Calculated properties

tetragonal Sc6RuCo (No. 139) / r2SCAN (remark: doubtful) / energy of formation: -0.27 eV/atom
triclinic Nb3VS12 (No. 1) / rev-vdW-DF2 / energy of formation: -0.93 eV/atom